reactant complex of the gas-phase oxidative addition Ir(hfac)(CO)2 + N2H4 → Ir(hfac)(NH2)2(CO)2, singlet; hfac: hexafluoroacetylacetonate by ωB97X-D3(BJ) -> N···N separation for the bond broken by the reaction 1.44 angstrom, Mayer bond index of the scissile N–N bond 1.06, bond distance d_Ir–N of the shorter bond created by the reaction 2.12 angstrom, Ir–N bond order (Mayer) for the shorter of the bonds formed in the reaction 0.54, Ir···N separation for the longer bond made in the reaction 3.04 angstrom, MBO of the longer Ir–N bond formed by the reaction 0.00
the reaction H2* → 2 H* on Ir(111) precovered with 7.8 NH per nm², 1.03 nm² cell by harmonic transition-state theory on optB88-vdW//rev-vdW-DF2 (remark: the same calculation in rev-vdW-DF2 missed its lab check on clean surfaces' barriers; the layer has a lower arrangement that the search missed; the barrier may be too high, as the path starts above the reactants' lowest state; counts from the reactant's rearranged layer; the top may be too high, as its layer is in a higher form than the reactant's; the saddle is mainly another motion than the bond's breaking) -> log10(reaction probability per collision from the gas) at 300 °C, site blocking by the layer ignored -5.4
amorphous oxide of In and Ga in the atomic ratio 3:1, O atom (bonded to 2 In and 2 Ga; 2.84 Å from the defect) at interstitial H (charge -1; as H on metal; nearest metals Ga at 1.6 Å, In at 2.3 Å, In at 3.0 Å, Ga at 3.4 Å and In at 3.5 Å) by LAK on r2SCAN geometries (remark: such values missed their lab check; a learned potential made the glass; usually not the lowest form at this charge; includes a lasting rearrangement of the glass) -> electric quadrupole coupling constant C_Q of the O-17 nucleus -2.97 MHz
additional adsorbed F atom on PtSi(011) (setting b < a < c) with Si termination and a precoverage of 5.1 F per nm², 1.58 nm² cell by RPBE//rev-vdW-DF2 (remark: the same calculation in rev-vdW-DF2 missed its lab check on clean surfaces; the surface itself rearranges) -> adsorption energy (negative values indicate binding) -4.20 eV, adsorption energy relative to that on the clean surface (positive = destabilized) 1.10 eV
a shorted capacitor of polar (Pca21) Hf0.5Zr0.5O2 (111) between Pt(111) electrodes, 6 cation planes thick, ordered alloy, fcc Pt strained to fit the film, abrupt single-domain model, polarization counted from cubic fluorite, with 1 O added for each outermost cation at its top interface, polarized toward the top interface by RPBE on r2SCAN+rVV10 geometries (remark: not checked against measurements; an electrode reconstructed) -> electric field across the film thickness (negative when opposing the polarisation) 4.6 MV/cm
Si diffusion along the coincidence interface of W(001) with TiN(001), matched at 8:9 surface cells, rotated by 45°, TiN strained by -0.2% and -0.2% by r2SCAN (remark: this method missed its lab check; an idealized interface) -> relative stability of substitutional Si (energy above the lowest-energy Si state there) 0.09 eV, energy of the Si_W–V_W pair relative to the most stable Si state there 0.75 eV, energy penalty for Si as an interstitial or interstitialcy relative to its most stable state there 0.00 eV
ordered In0.25Al0.75As (P-43m), Au substituting for In, an ordered alloy by r2SCAN with HSE06 band edges (remark: a lower state may be missing) -> highest thermodynamically stable charge state 1 e
a Ga dangling bond (backed by three N) near the interface of SiO2 on GaN(1-100), 0.7 Å into the GaN from interface 2, total charge 0, reaction: Ga• + HF → Ga-F + H by RPBE (remark: one path at one site in one model; an end point may not be fully relaxed; not checked against measurements) -> ΔEIS vs. DB⁰ + HF(g) 0.39 eV, final-state energy, EFS, with the bare neutral dangling bond and HF in the gas phase as the energy zero 1.58 eV, reaction energy ΔEr with non-interacting reactants and non-interacting products 1.29 eV
gaseous BiCl2, name: bismuth dichloride by G0W0@ωB97X-D3(BJ)//ωB97X-D3(BJ) (remark: not checked against measurements) -> binding energy of occupied level 1, counted from the highest, with levels of like energy grouped 8.4 eV, binding energy of occupied level 2, counted from the highest, with levels of like energy grouped 11.3 eV, binding energy of occupied level 3, counted from the highest, with levels of like energy grouped 11.7 eV, binding energy of occupied level 4, counted from the highest, with levels of like energy grouped 11.9 eV, binding energy of occupied level 5, counted from the highest, with levels of like energy grouped 12.5 eV, binding energy of occupied level 6, counted from the highest, with levels of like energy grouped 13.2 eV
amorphous In-Ga-Zn oxide (In:Ga:Zn = 2:1:3), O atom (bonded to 1 In and 2 Zn at 1.89 to 2.14 Å), defect-free, quenched sample 4 by r2SCAN with semicore states (remark: such values missed their lab check; a learned potential made the glass) -> electric quadrupole coupling constant C_Q of the O-17 nucleus 3.44 MHz
MgZn7Se8 (F-43m), Bi on Mg's site, an ordered alloy by r2SCAN -> number of unpaired electrons (q = +1) 0.0, number of unpaired electrons (q = 0) 1
F/Si(100)-(2×1) (two F per dimer, one on each atom), one impact of a neutral 75 eV Ar atom, incident along the normal, aimed at a point 0.1 Å from the highest atom, which is F, on a line that passes 0.11 Å from F 1.5 Å above the top and 0.60 Å from Si at the top, slab at 0 K by r2SCAN (remark: not checked against measurements; an atom ended towards the impact's periodic image; the slab is thin for this impact; not converged with the k-mesh; one trajectory, not a mean) -> reaction energy for initial slab + free projectile → relaxed slab + outgoing species at rest 17.50 eV
gas-phase oxidative-addition pathway from Ir(CH2CHCH2)(CO)3 + N2H4 to Ir(CH2CHCH2)(NH2)2(CO)3 by ωB97M-V//ωB97X-D3(BJ) -> Eckart κ(T) for the highest transition state at T = 100 °C 1.4, Eckart κ(T) for the highest transition state at T = 200 °C 1.2, Eckart κ(T) for the highest transition state at T = 300 °C 1.1, Eckart κ(T) for the highest transition state at T = 400 °C 1.1
V_O near the a-HfO2/1L-MoS2 interface, 3.0 Å into the amorphous HfO2 from interface 2, at a site bonded to 4 Hf by r2SCAN+rVV10 (remark: one site in one model; one charge is only metastable; a nearby site is lower; a lower state of another sort isn't counted; a lower structure may be missing; the same calculation in HSE06 missed its lab check) -> ε(+2/+1) − E_VBM (monolayer MoS2) 2.24 eV
amorphous oxide of In and Ga in the atomic ratio 1:5, O atom (neighbours Ga at 1.85 Å (which has 4 O), Ga at 1.87 Å (5 O), Ga at 1.93 Å (5 O)), defect-free, quenched sample 3, 1 eV broadening, energy scale calibrated to ZnO's measured peak by r2SCAN with half a core hole (remark: such values missed their lab check; a learned potential made the glass) -> O K-edge absorption onset at a cross section of 0.25 Mb 533.08 eV, O K-edge absorption centroid position in the 528–548 eV window 539.45 eV, location of the 1st of 2 maxima in the O K-edge absorption cross-section 535.2 eV, O K-edge XAS peak position (peak 2 of 2) 539.1 eV
wurtzite AlN (P63mc), W on Al's site, charge +1, spin 1, about C3v symmetry, nucleus: Al with 4 N at 1.89 to 1.91 Å, 3.26 Å from the atom with the most spin, mean of 3 alike by DD-PBE0 on HSE06 geometries (remark: the sign means little, as η is near 1) -> quadrupole coupling constant CQ(²⁷Al) -1.64 MHz
zinc-blende GaAs, Ga-S pair (Ga_As–S_As), charge +1, spin 1, about Cs symmetry, nucleus: S with 4 Ga at 2.44 to 2.50 Å, part of the defect, 4.03 Å from the atom with the most spin by HSE06 (remark: the ground state is unsure) -> CQ(³³S) 3.36 MHz, quadrupolar asymmetry parameter ηQ 0.35, ∫(ρ↑ − ρ↓) dV over the atom's Voronoi cell 0.002 electrons, p-orbital spin population in the atom's PAW sphere 0.003 electrons
amorphous oxide of Ga and Zn in the atomic ratio 1:2, Zn atom (bonded to 4 O; 3.65 Å from the defect) at interstitial H (charge -1; as a hydroxyl; nearest metals Zn at 2.4 Å, Zn at 2.4 Å, Zn at 2.4 Å, Zn at 2.7 Å and Ga at 2.9 Å) by HSE06 on r2SCAN geometries (remark: such values missed their lab check; a learned potential made the glass; it may ionize in a larger cell; metals trap two of the electrons, and in HSE06 such forms are almost never as stable as charge +1; includes a lasting rearrangement of the glass) -> ⁶⁷Zn NQCC (C_Q) 30.5 MHz
hydroxylated α-cristobalite SiO2(101) (single silanols, 4.9 OH/nm²), band of the rock of CH2 bonded to C and Si (mixed with the antisymmetric Si-O stretch of O bonded to C and Si; one mode per cell) at the reacting site after the step O-H* + Si(nPr)(OMe)3 → O-Si(nPr)(OMe)2* + MeOH, 1.6 nm² cell by PBEsol (remark: not checked against measurements; the product may have lower forms; less sure, as it couples to atoms that were held; rough, from few k-points) -> IR intensity per cell summed over both in-plane directions 25 km/mol
ordered In0.75Al0.25As (P-43m), Bi substituting for In, an ordered alloy, with the pure elements as reservoirs by HSE06 (remark: not checked against measurements) -> ΔHf (EF = E_VBM + Eg/2) 1.75 eV, preferred defect charge q with the electron chemical potential at mid-gap 1 e, formation energy in the +2 charge state with the Fermi level at the valence band maximum 0.94 eV, formation energy in the +1 charge state with the Fermi level at the valence band maximum 1.24 eV, formation energy in the 0 charge state with the Fermi level at the valence band maximum 1.96 eV
Co (P6_3/mmc), [1-210]-oriented step edge, as found on vicinal surfaces inclined toward (10-10), on the (10-11) face, unreconstructed, terrace ending in a close pair of planes, one layer high, from the vicinal (20-21) surface with terraces 8.0 Å wide, second lowest-energy edge termination in PBEsol, whose least coordinated atom is Co with 6 neighbours, for the Co atom with 9 neighbours within 2.92 Å by PBEsol -> displacement u⊥ from the bulk lattice site (normal to the vicinal plane, positive outwards) -0.04 angstrom, mean signed deviation of bond lengths from their bulk values -0.8 %, occupied d-band center relative to the Fermi level -2.06 eV, local magnetic moment 1.70 μ_B
baddeleyite-type HfO2, Ti-N pair (Ti_Hf–N_i), net spin 1 μB at charge -2 and 0 μB at charge -3, in a metastable form at charge -2 by r2SCAN (remark: one charge is never the lowest (negative U); the same atoms are lower as another defect; the host also self-traps holes; such energies were too low in their lab check) -> vertical emission energy for radiative hole capture at charge state -3 0.54 eV, vertical photoionization energy for hole emission from charge state -2 3.66 eV
V_N defect in the interface region of Si3N4 on GaN(1-100), 1.3 Å into the amorphous Si3N4 from interface 2, at a site bonded to 3 Si by HSE06 (remark: one site in one model; one charge is only metastable; not converged with the cell's size; this method missed its lab check; includes rebonding) -> vertical charge transition level above the GaN VBM (charge -1 → 0) 2.34 eV, reorganization energy in the final charge state, q = -1 → 0 1.10 eV, configuration-coordinate difference ΔQ between the 0 and -1 charge states 3.8 amu^½ Å
ZrO2(-111) (monoclinic, clean surface), N atom (bonded to 3 H, and to Zr of the surface; donating an H bond to O) of intact adsorbed NH3, coverage 0.75 per nm² by r2SCAN+rVV10 -> shortest N-H bond distance 1.01 angstrom, longest N–H bond 1.02 angstrom, distance from adsorbate N to the bonded surface Zr atom 2.38 angstrom, H···A contact length of the donated hydrogen bond (A = O) 2.20 angstrom, height h above the top non-H atom of the adsorbate-free slab 1.2 angstrom
SiOC(CH3)(CHC(CH3)(O)) on the Co/Si termination of CoSi2(110) by rev-vdW-DF2 -> O-Si bond length of the adsorbed species 1.68 angstrom
HF-induced splitting of Si(OH)2F-OSi(OH)3 (SiO2 model cluster) at its Si–O bond under aqueous conditions, 6 further explicit waters, etchant at 1 mol/L, an alternative to the lowest path found, associative path by PBE0-D3(BJ)/SMD//B3LYP-D4 (remark: this method missed its lab check) -> Gibbs free energy of activation ΔG‡ at 25 °C for the greatest climb from the reactants or any previously reached minimum 36.5 kJ mol⁻¹
N interstitial near the amorphous Al2O3/amorphous InGa3Zn2O8 interface, 0.7 Å into the amorphous InGa3Zn2O8 from interface 2, bonded to 1 In + 2 O at charge +3, bonded to 1 Ga + 1 O + 2 Zn at charge -1 by HISS (remark: one site in one model; includes a wider rearrangement of the stack; the same calculation in HSE06 missed its lab check) -> effective Hubbard correlation energy U of the defect at charge +1 0.27 eV, effective Hubbard correlation energy U of the defect at charge 0 0.91 eV
clean Si(001)-2×1 with its top two layers of Ge, neutral Te atom on Si's site, 2.36 nm² cell by r2SCAN+rVV10 (remark: this method missed its lab check; includes a rearrangement of the surface; may include the trapping of the dopant's carrier; the dopant has lost some of that site's bonds) -> segregation energy from the ninth to the fourth atomic layer (under a dimer row), negative if favourable -1.08 eV
amorphous InGaZnO_x (In/Ga/Zn molar ratio 10/1/1), Zn atom (bonded to 4 O; 3.63 Å from the defect) at an O vacancy (charge 0; the missing O was bonded to 3 In; nearest metals In at 2.1 Å, In at 2.2 Å, In at 2.8 Å, In at 3.6 Å and In at 3.6 Å) by LAK on r2SCAN geometries (remark: such values missed their lab check; a learned potential made the glass; it may ionize in a larger cell; includes a lasting rearrangement of the glass) -> ⁶⁷Zn NQCC (C_Q) 26.7 MHz
NiAl (Pm-3m), Ti-O pair (Ti on Al's site and O off-centre on a vacant Ni site), CsCl type structure, 108-site supercell by r2SCAN (remark: not checked against measurements; may include binding to the vacancy beside O; only an order of magnitude, with no vibrational entropy) -> log10 of the equilibrium association constant K = [XY]/([X][Y]) in dilute solution at 100 °C (pair and free-solute concentrations per host atom) 8.3, log10 of the equilibrium association constant K = [XY]/([X][Y]) in dilute solution at 400 °C (pair and free-solute concentrations per host atom) 5.0
the reaction 2/3 ScSi(s) + SiH2Cl2(g) → 2/3 ScCl3(s) + 5/3 Si(s) + H2(g) by r2SCAN+rVV10//rev-vdW-DF2 (remark: not checked against measurements) -> electronic energy change of the reaction, ΔE -2.10 eV, Gibbs free energy of reaction at 200 °C and 1 bar partial pressure of each gas -1.84 eV, Gibbs free energy of reaction at 300 °C and 1 bar partial pressure of each gas -1.78 eV, Gibbs free energy of reaction at 400 °C and 1 bar partial pressure of each gas -1.73 eV
hexagonal La2O3 (P-3m1), Sc on La's site, net spin 0 μB at charge 0 and 1 μB at charge -1 by HISS -> configuration-coordinate difference ΔQ between the q = 0 and q = -1 equilibrium geometries 2.77 amu^½ Å, maximum displacement of any atom between the q = 0 and q = -1 geometries 0.12 angstrom